Simulation summary

| Crystal | Symmetry | System | Functional | Remark | Result | lab value |
|---|---|---|---|---|---|---|
| MoSSe | - | nanosheet, -1% biaxial strain in its plane | PET-OMAD-S (machine-learned potential) | - | lowest optical phonon at the zone centre (negative if imaginary) 132.2 cm⁻¹ | - |
| RbCsCl2 | R-3m | - | PBE+D3 | - | elastic constant C33 17.52 GPa; elastic constant C44 9.20 GPa; Poisson's ratio (Hill average) 0.273; longitudinal speed of sound in a polycrystal 2.658 km/s; transverse speed of sound in a polycrystal 1.486 km/s; elastic Debye temperature 141.7 K | - |
| Zn4CdO5 | I-4m2 | on the lattice of MgZn4O5 | r2SCAN | doubtful | hole mass (harmonic mean over directions) 0.444 m_e | - |
| TaHf5C4 | P3m1 | - | PET-OMat-S (machine-learned potential) | without LO-TO splitting | highest zone-center phonon 615 cm⁻¹ | - |
| CdPbS2 | P3m1 | - | MACE-MPA-0 (machine-learned potential) | - | volume 31 Å³ per atom | - |
| thortveitite-type In2Si2O7 | - | on the lattice of In2Ge2O7 | PBE0@PBE | - | computed smallest direct gap 4.397 eV | - |
| AuPd2 | Immm | +6.75% shear strain between [100] and [010] | PBEsol+SOC | - | density of states within about 0.2 eV of the Fermi level 1.241 states/eV per atom | - |
| SnCdN2 | R3m | - | LDA | - | density 7.017 g/cm³; mean distance to the nearest neighbour 2.072 Å; lattice constant a 3.493 Å; lattice constant c 17.41 Å; mean distance from the Cd site to its 4 nearest neighbours 2.197 Å | - |
| La2RuAlO6 | R-3 | - | PET-OMat-S (machine-learned potential) | - | volume 12 Å³ per atom | - |
| marcasite-type RuTe2 | - | +1.2% uniaxial strain along [100] | PBE | - | lowest optical phonon at the zone centre (negative if imaginary) 98.80 cm⁻¹ | - |
| rock-salt PbTe | - | +2.4% uniaxial strain along [001], other dimensions held | PBE0 | - | computed smallest direct gap 1.725 eV | unstrained PbTe (rocksalt, Fm-3m): smallest direct gap 0.32 eV (300 K) |
| C15 Ir2Sc | - | -0.8% biaxial strain in the (110) plane | PBE | - | density 14.18 g/cm³; mean distance to the nearest neighbour 2.748 Å; shortest distance from Ir to its first shell of neighbours 2.597 Å; longest distance from Ir to its first shell of neighbours 2.635 Å; strain normal to the (110) plane 0.628 % | - |
| GeSiO4 | P6_3 | - | r2SCAN | - | computed smallest direct gap 5.200 eV | - |
| HfPbO2S | P4/mmm | at 9 GPa | PBE | - | volume 17 Å³ per atom | - |
| VTiO4 | Cmmm | - | PET-OMat-S (machine-learned potential) | - | energy relative to the C2/c structure -0.88 meV/atom | - |
| SnTa4Se10 | R3m | -1.2% biaxial strain in the (0001) plane | PBE+D3(BJ) | doubtful | density of states within about 0.4 eV of the Fermi level 0.632 states/eV per atom | - |
| Cd5ZnS5Se | P2 | -1.5% uniaxial strain along [001] | Stillinger-Weber (force field) | - | energy relative to the unstrained cell 1.471 meV/atom; uniaxial stress, positive in tension -1.275 GPa | - |
| Ga8As7P | P3m1 | -2.4% biaxial strain in the (0001) plane | PBEsol | - | lattice constant a 3.874 Å; lattice constant c 26.41 Å; density 5.385 g/cm³; mean distance to the nearest neighbour 2.395 Å; shortest distance from Ga to its first shell of neighbours 2.362 Å; longest distance from Ga to its first shell of neighbours 2.452 Å | - |
| Bi2Pd2Ba | P4/mmm | - | vdW-DF-C09 | without LO-TO splitting | highest zone-center phonon 172 cm⁻¹ | - |
| SrGeCO | R3m | - | LAK | - | density of states within about 0.2 eV of the Fermi level 1.165 states/eV per atom; mean Fermi velocity 1.622 10⁵ m/s | - |
| TiO2 | P3_121 | +0.75% uniaxial strain along [0001] | LDA | doubtful: it includes the strain energy of another functional's geometry | energy relative to the unstrained cell 0.807 meV/atom | - |
| YScAlN3 | Amm2 | - | PBE | doubtful: it includes the strain energy of another functional's geometry | formation energy -1.4 eV per atom | - |
| CdAu | Pm-3m | on the lattice of AuZn | rVV10 | - | density of states within about 0.2 eV of the Fermi level 0.227 states/eV per atom; mean Fermi velocity 15.50 10⁵ m/s; shear modulus (Hill average) 29.61 GPa; Young's modulus (Hill average) 85.13 GPa; elastic constant C11 227.4 GPa; elastic constant C12 226.6 GPa | unstrained CdAu (bcc, Pm-3m): C12 82.9 GPa (single crystal, ordered); unstrained CdAu (bcc, ordered, Pm-3m): C11 90.3 GPa (single crystal) |
| VRuHf2O8 | Cmm2 | - | PBEsol | - | largest spin moment on one atom 0.717 μB | - |